DFT results

compound & symmetry & case & functional & remark & result \\
\hline
Mn3FeAl4 & P4/mmm & +3% biaxial strain in the (110) plane, other dimensions held & DFT-r2SCAN & doubtful: the cell isn't fully relaxed & mean density of states in a window of roughly ±0.2 eV centred on E$_{F}$ 0.739 states/eV per atom; electron spin polarization in an energy window around E$_{F}$ -34.57 %; largest on-site spin moment 3.203 Bohr magnetons; E$_{strain}$ 33.45 meV per atom; mean in-plane normal stress in the tension-positive convention 3.226 GPa \\
strontium superoxide (SrO$_{4}$) & #15 & - & DFT (LDA) & - & mean density of states in a window of roughly ±0.2 eV centred on E$_{F}$ 1.028 states/eV per atom \\
Au$_{5}$Ni & #123 & in the Pt$_{5}$Ni lattice & DFT-HSE06 & - & mean density of states in a window of roughly ±0.2 eV centred on E$_{F}$ 0.294 states/eV per atom \\
BaAuSi & Pmma & on the lattice of SrAuSi & DFT-PBEsol & doubtful & mean density of states in a window of roughly ±0.2 eV centred on E$_{F}$ 0.364 states/eV per atom \\
V2W2CN3 & Pmm2 & - & HSE03 & - & mean density of states in a window of roughly ±0.2 eV centred on E$_{F}$ 0.240 states/eV per atom \\
NbAu$_{2}$ & #139 & - & DFT-r2SCAN & - & mean density of states in a window of roughly ±0.2 eV centred on E$_{F}$ 0.643 states/eV per atom; Fermi-surface average of v$_{F}$ 3.862 10⁵ m/s \\
PdCo8 & I4/mmm & +1% biaxial strain in the (001) plane & r2SCAN+rVV10 & - & mean density of states in a window of roughly ±0.2 eV centred on E$_{F}$ 0.725 states/eV per atom; electron spin polarization in an energy window around E$_{F}$ -63.90 %; largest on-site spin moment 1.978 Bohr magnetons; E$_{strain}$ 1.437 meV per atom; mean in-plane normal stress in the tension-positive convention 1.968 GPa \\
germanium ditelluride (GeTe$_{2}$) & #139 & in the SnTe$_{2}$ lattice & DFT-HSE06 & - & mean density of states in a window of roughly ±0.2 eV centred on E$_{F}$ 0.350 states/eV per atom \\
Ni$_{2}$As & #71 & - & DFT-PBEsol & - & mean density of states in a window of roughly ±0.2 eV centred on E$_{F}$ 0.514 states/eV per atom; Fermi-surface average of v$_{F}$ 5.061 10⁵ m/s; Drude plasma energy ħω_p averaged over directions 5.672 eV; (ρλ)_avg over directions 8.971 10⁻¹⁶ Ω m² \\
scandium monotelluride (ScTe) & #187 & - & rSCAN & - & mean density of states in a window of roughly ±0.2 eV centred on E$_{F}$ 1.334 states/eV per atom; Fermi-surface average of v$_{F}$ 2.589 10⁵ m/s; Drude plasma energy ħω_p averaged over directions 3.526 eV; unscreened plasma energy in the basal plane 3.610 eV; Drude plasma energy ħω_p along the c axis 3.349 eV; (ρλ)_avg over directions 12.39 10⁻¹⁶ Ω m² \\
AlTeS & #63 & pressurized to 4.5 GPa & DFT-HSE06 & - & mean density of states in a window of roughly ±0.2 eV centred on E$_{F}$ 0.028 states/eV per atom \\
TiTaAl6 & C2/m & - & vdW-DF-cx & - & mean density of states in a window of roughly ±0.2 eV centred on E$_{F}$ 0.315 states/eV per atom \\